reaction of H3O⁺(aq) with the GaP model cluster Ga(OH)2(H2O)-PH2 that hydrolyzes the Ga–P bond, 6 additional explicit water molecules, 1 M etchant, hydrolysis | ωB97M-V/SMD//B3LYP-D4 (remark: this method missed its lab check; the change with temperature is unreliable; the metal has fewer neighbors than in many solids, so may react far more easily than its film; the metal may hold too few waters; ωB97M-V's barriers on metals are below measured ones) | overall free-energy barrier ΔG‡ (80 °C, largest climb from the reactants or any earlier minimum): 72.4 kJ mol⁻¹ | log10(k_Eyring/s⁻¹) per bond at 80 °C with 1 mol/L etchant: 2.2 | overall free-energy barrier ΔG‡ (160 °C, largest climb from the reactants or any earlier minimum): 73.3 kJ mol⁻¹ | log10(k_Eyring/s⁻¹) per bond at 160 °C with 1 mol/L etchant: 4.1
the aqueous cleavage of the Si-H bond of Si(BH3⁻)(SiH3)(OH)-H (a cluster model of silicon with boron) by HF2⁻, 3 further explicit waters, etchant at 1 mol/L, direct path with no adduct | ωB97M-V/SMD//B3LYP-D4 (remark: this method missed its lab check; the change with temperature is unreliable; continuum solvation is poor at so high a charge) | overall free-energy barrier ΔG‡ (80 °C, largest climb from the reactants or any earlier minimum): 104.5 kJ mol⁻¹ | log10(k_Eyring/s⁻¹) per bond at 80 °C with 1 mol/L etchant: -2.6